- CdSnSeBr₂ [Cmcm], gap: HSE06, wavelength: 589, thickness: 500: r2SCAN with independent particles and HSE06's gap, at long wavelengths long-wavelength refractive index (IPA) 2.39, long-wavelength birefringence in the independent-particle approximation 0.082
- KCuThSe₃ [Cmcm], gap: HSE06, wavelength: 589, thickness: 500: r2SCAN with independent particles and HSE06's gap, at long wavelengths long-wavelength refractive index (IPA) 2.41, long-wavelength birefringence in the independent-particle approximation 0.227
- Cs₃H(SH)₂ [C2/m], gap: HSE06, wavelength: 589, thickness: 500: r2SCAN+rVV10 with independent particles and HSE06's gap, at long wavelengths long-wavelength refractive index (IPA) 1.82, long-wavelength birefringence in the independent-particle approximation 0.094
- Li₃AuS₂ [Ibam], gap: HSE06, wavelength: 589, thickness: 500: r2SCAN+rVV10 with independent particles and HSE06's gap, at long wavelengths long-wavelength refractive index (IPA) 2.32, long-wavelength birefringence in the independent-particle approximation 0.018
- TlLaSe₄ [P4/n], gap: HSE06, wavelength: 589, thickness: 500: r2SCAN with independent particles and HSE06's gap, at long wavelengths long-wavelength refractive index (IPA) 2.83, long-wavelength birefringence in the independent-particle approximation 0.359
- Lu₆(BO₃)₄(CO₃)₂(C₂O₄) [P2₁/c], gap: HSE06, wavelength: 420, thickness: 500: r2SCAN with independent particles and HSE06's gap, at long wavelengths long-wavelength refractive index (IPA) 1.70, long-wavelength birefringence in the independent-particle approximation 0.035
- NaB₂AsO₆ [R3̄], gap: HSE06, wavelength: 589, thickness: 500: r2SCAN with independent particles and HSE06's gap, at long wavelengths long-wavelength refractive index (IPA) 1.71, long-wavelength birefringence in the independent-particle approximation 0.107
- RbNbO₂Cl₂ [P2₁/m], gap: HSE06, wavelength: 589, thickness: 500: r2SCAN+rVV10 with independent particles and HSE06's gap, at long wavelengths long-wavelength refractive index (IPA) 1.92, long-wavelength birefringence in the independent-particle approximation 0.100
- InGa₂Se₃ [Cm], gap: HSE06, wavelength: 589, thickness: 500: r2SCAN with independent particles and HSE06's gap, at long wavelengths long-wavelength refractive index (IPA) 2.64, long-wavelength birefringence in the independent-particle approximation 0.051
- Li₂SeCl₆ [P1], gap: HSE06, wavelength: 589, thickness: 500: r2SCAN+rVV10 with independent particles and HSE06's gap, at long wavelengths long-wavelength refractive index (IPA) 2.15, long-wavelength birefringence in the independent-particle approximation 0.037
- RbNaTiO₃ [C2/c], gap: G0W0, wavelength: 589, thickness: 500: r2SCAN+rVV10 with independent particles and G0W0's gap, at long wavelengths long-wavelength refractive index (IPA) 1.76, long-wavelength birefringence in the independent-particle approximation 0.084
- LiYSe₂ [Cm], gap: HSE06, wavelength: 589, thickness: 500: r2SCAN with independent particles and HSE06's gap, at long wavelengths long-wavelength refractive index (IPA) 2.46, long-wavelength birefringence in the independent-particle approximation 0.067
- KCdF₃ [P4/mbm], gap: HSE06, wavelength: 589, thickness: 500: r2SCAN with independent particles and HSE06's gap, at long wavelengths long-wavelength refractive index (IPA) 1.48, long-wavelength birefringence in the independent-particle approximation 0.004 [measured: KCdF3 (Pnma): refractive index = 1.46 (at 589 nm)]
- SrPtS [Pnma], gap: HSE06, wavelength: 589, thickness: 500: r2SCAN+rVV10 with independent particles and HSE06's gap, at long wavelengths long-wavelength refractive index (IPA) 3.20, long-wavelength birefringence in the independent-particle approximation 0.643
- Be(OH)2 [P212121], gap: G0W0, wavelength: 157, thickness: 500: r2SCAN+rVV10 with independent particles and G0W0's gap, at long wavelengths long-wavelength refractive index (IPA) 1.48, long-wavelength birefringence in the independent-particle approximation 0.011 [measured: refractive index = 1.544 (behoite (β), mean or single listed index)]
- Ge₂ON₂ [Cmc2₁], gap: HSE06, wavelength: 589, thickness: 500: r2SCAN+rVV10 with independent particles and HSE06's gap, at long wavelengths long-wavelength refractive index (IPA) 1.90, long-wavelength birefringence in the independent-particle approximation 0.090 [measured: Ge2ON2 (phase not stated): refractive index = 1.8 (film, GeO2 layer nitrided by long ammonia anneal)]